Ga₆N₂As₃Sb [#25] by r²SCAN+SOC => density of states within about 0.4 eV of the Fermi level 0.067 states/eV per atom
La2RhSi3 [P6/mmm] by r²SCAN-L => density of states within about 0.4 eV of the Fermi level 0.462 states/eV per atom
Nb2AlC MAX phase [P63/mmc], Fe substituting for Al, 25% Fe by mBEEF => density of states within about 0.4 eV of the Fermi level 0.406 states/eV per atom, spin polarisation near the Fermi level -4.74 %, net spin moment of the cell 1.779 μB, largest spin moment on one atom 2.476 μB
ScIrO4 [P21/c], Pd substituting for Ir, 1 in 8 by TM => density of states within about 0.4 eV of the Fermi level 0.566 states/eV per atom
Zr₃O [#163] by DFT-PBEsol => density of states within about 0.4 eV of the Fermi level 0.581 states/eV per atom
orthorhombic perovskite CaVO₃, (100) surface, 10.6 Å film by DFT (LDA) => density of states within about 0.4 eV of the Fermi level 0.315 states/eV per atom, spin polarisation near the Fermi level 39.50 %, largest spin moment on one atom 1.119 μB
Pd5HgSe [P4/mmm], neutral Pd interstitial, 28-atom cell by HSEsol => density of states within about 0.4 eV of the Fermi level 0.340 states/eV per atom
YSc₂GaO [#63] by HSEsol+SOC => density of states within about 0.4 eV of the Fermi level 0.556 states/eV per atom
Pt₂Sn₃ [#194] by SCAN => density of states within about 0.4 eV of the Fermi level 0.283 states/eV per atom
2H-tantalum diselenide [#194], substitutional O on the Se site, 1 in 16 by r²SCAN+D3(BJ) (remark: doubtful: the cells may differ in a second way, such as a distortion that only some of them made, so their differences needn't come from the stated change) => density of states within about 0.4 eV of the Fermi level 0.573 states/eV per atom
Pt2Ni2Cu5Al [C2] by r²SCAN+rVV10 => density of states within about 0.4 eV of the Fermi level 0.507 states/eV per atom
PoSe₃ [#229] by DFT (LDA) (remark: doubtful: the k-mesh, or the interpolation on it, may be too coarse) => density of states within about 0.4 eV of the Fermi level 0.431 states/eV per atom
TaMo₃Se₈ [#187] by r²SCAN+D3(BJ) => density of states within about 0.4 eV of the Fermi level 0.200 states/eV per atom
Y4IrTe3 [Cmmm], neutral Y-on-Te antisite (site 1 of 2), 32-atom cell by optB88-vdW => density of states within about 0.4 eV of the Fermi level 0.686 states/eV per atom
YIrSn [#62] by DFT-HSE06 => density of states within about 0.4 eV of the Fermi level 0.415 states/eV per atom
body-centered cubic vanadium by vdW-DF3-opt1 => density of states within about 0.4 eV of the Fermi level 1.644 states/eV per atom
La₅Si₂Sb [#69], substitutional Ga on the Si site, 1 in 8 by HSEsol+SOC => density of states within about 0.4 eV of the Fermi level 0.920 states/eV per atom
YPt₆B₂ [#162], substitutional Cl on the B site, 1 in 6 by DFT-r2SCAN => density of states within about 0.4 eV of the Fermi level 0.311 states/eV per atom
Ag2Te2O7 [Imma], V substituting for Te (site 2 of 2), 1 in 8 by DFT (LDA) => density of states within about 0.4 eV of the Fermi level 0.348 states/eV per atom
Sr₃Mg₂ [#123] by r²SCAN-L => density of states within about 0.4 eV of the Fermi level 1.008 states/eV per atom
Au₅Cu₇ [#12], neutral interstitial O atom, 36-atom cell by BEEF-vdW => density of states within about 0.4 eV of the Fermi level 0.278 states/eV per atom
Sc₃Ni₈In [#160], neutral vacancy on the Ni sublattice (site 1 of 4), 36-atom cell by DFT-HSE06 => density of states within about 0.4 eV of the Fermi level 0.515 states/eV per atom
Au₂GaTe₃ [#9] by r²SCAN+SOC => density of states within about 0.4 eV of the Fermi level 0.380 states/eV per atom
AgCu₂TiS₄ [#121], substitutional Br on the S site, 1 in 16 by DFT-PBEsol => density of states within about 0.4 eV of the Fermi level 0.568 states/eV per atom